a relaxation time of 10 fs in r2SCAN with spin-orbit coupling predicts that CsPbBi (Imm2, orthorhombic) has a (S²σ)_max for electron doping (CRTA, τ = 10 fs, T = 600 K) of 36.7 μW/(cm K²) and a (S²σ)_max for hole doping (CRTA, τ = 10 fs, T = 600 K) of 33.8 μW/(cm K²).
a relaxation time of 10 fs in r2SCAN with spin-orbit coupling predicts that sulvanite-type copper tantalum selenide (P-43m, cubic) (temperature: 600, doping: 20) has a (S²σ)_max for electron doping (CRTA, τ = 10 fs, T = 600 K) of 30.8 μW/(cm K²) and a (S²σ)_max for hole doping (CRTA, τ = 10 fs, T = 600 K) of 36.4 μW/(cm K²).
a relaxation time of 10 fs in r2SCAN with spin-orbit coupling gives CsPbSb (Imm2, orthorhombic) (temperature: 600, doping: 20) a (S²σ)_max for electron doping (CRTA, τ = 10 fs, T = 600 K) of 58.2 μW/(cm K²) and a (S²σ)_max for hole doping (CRTA, τ = 10 fs, T = 600 K) of 48.3 μW/(cm K²).
a relaxation time of 10 fs in r2SCAN with spin-orbit coupling predicts that NdZnPO (R-3m) (temperature: 600, doping: 20) has a (S²σ)_max for electron doping (CRTA, τ = 10 fs, T = 600 K) of 47.4 μW/(cm K²) and a (S²σ)_max for hole doping (CRTA, τ = 10 fs, T = 600 K) of 21.0 μW/(cm K²).